DFT results

When cubic perovskite TlNiF<sub>3</sub> [Pm-3m, #221] (-1% biaxial strain in the (110) plane) is calculated with DFT-PBEsol, the average volume per atom is 13.2 Å3/atom. When ZrMoWO8 [Cm] (-0.75% uniaxial strain along [010]) is calculated with G0W0+BSE, the E<sub>b</sub> (lowest direct exciton) is 0.835 eV and the index of refraction n at a wavelength of 589 nm accounting for electron-hole attraction is 2.029.